Calculated properties

SrCaMg2F8 (I-4) was studied in HSE06, where its theoretical energy band gap equals 9.15 eV.

Gd₄ON₃ (Cmmm) was studied in HSE06, where its theoretical energy band gap equals 0.00 eV.

Ag2O(SO4) (C2/m) was studied in HSE06, where its theoretical energy band gap equals 0.58 eV.

YBiTe₃ (R3m) was studied in HSE06, where its theoretical energy band gap equals 1.41 eV.

Within HSE06, RbNaPtH₆ (P312) is found to have a theoretical energy band gap of 5.03 eV.

Within HSE06, La₂Rh₃AgSn₄ (P-4m2) is found to have a theoretical energy band gap of 0.00 eV.

Within HSE06, Ge₇Si₉ (P1) is found to have a theoretical energy band gap of 1.05 eV.

Within HSE06, K₂Zn₃AcF₁₂ (R-3m) is found to have a theoretical energy band gap of 0.00 eV.

C11H18O3 (P21) was studied in r2SCAN+rVV10, where its theoretical energy band gap equals 4.71 eV.

FeTaO4 (Pnc2) was studied in HSE06, where its theoretical energy band gap equals 3.74 eV.

Within GW (G0W0 from r2SCAN), CaCoSi₂O₆ pyroxene is found to have a theoretical energy band gap of 4.41 eV.

HfNbTe₄ (P2/m) was studied in HSE06, where its theoretical energy band gap equals 0.00 eV.

Within r2SCAN+U, CaNiSi₄O₁₀ (P2) is found to have a theoretical energy band gap of 2.97 eV.

Within HSE06, TlMgVBr₆ (C2) is found to have a theoretical energy band gap of 2.05 eV.

CsMgTiBr₆ (C2) was studied in HSE06, where its theoretical energy band gap equals 2.66 eV.

Within HSE06, CoIrS₄ (P2₁/c) is found to have a theoretical energy band gap of 0.00 eV.

Within r2SCAN, Ba₂Cu₂In (C2/c) is found to have a theoretical energy band gap of 0.00 eV.

CrV₃Se₆ (P-1) was studied in HSE06, where its theoretical energy band gap equals 0.33 eV.

Within HSE06, GaTi4Se8 (F-43m) is found to have a theoretical energy band gap of 0.87 eV.

Tl₃Y₂PaS₆ (C2/m) was studied in HSE06, where its theoretical energy band gap equals 0.00 eV.

Within HSE06, GdFe(CN)₆·4H₂O (Cmcm) is found to have a theoretical energy band gap of 2.78 eV.

RbCeBeSe4 (P21/m) was studied in r2SCAN+rVV10, where its theoretical energy band gap equals 0.00 eV.

Ti₂CrNiRh₂Al₂ (P-4m2) was studied in r2SCAN, where its theoretical energy band gap equals 0.00 eV.

Hf₁₂In₃Al (P4/mmm) was studied in r2SCAN, where its theoretical energy band gap equals 0.00 eV.